Computed values

r2SCAN with spin-orbit coupling gives Cd4TeSe2S (I-42m) a linear spin-splitting coefficient at the conduction band minimum (r2SCAN) of 0.00 eV Å, a r2SCAN Rashba fraction of the CBM spin texture of 0.00 % and a valley splitting at the valence band maximum (r2SCAN) of 0.000 meV.
r2SCAN with spin-orbit coupling predicts that MgHgTe2 (R3m) has a linear spin-splitting coefficient at the conduction band minimum (r2SCAN) of 1.03 eV Å, a r2SCAN Rashba fraction of the CBM spin texture of 100 %, a single-axis share of the spin texture at the conduction band minimum in r²SCAN of 50 %, an overall weight of one spin axis in the CB-edge spin texture with the r2SCAN meta-GGA of 50 % and a valley splitting at the valence band maximum (r2SCAN) of 0.000 meV.
r2SCAN with spin-orbit coupling predicts that the sodium hafnium selenide Na₂HfSe₃ (C2/m) has a linear spin-splitting coefficient at the conduction band minimum (r2SCAN) of 0.00 eV Å, a r2SCAN Rashba fraction of the CBM spin texture of 0.00 % and a valley splitting at the valence band maximum (r2SCAN) of 0.000 meV.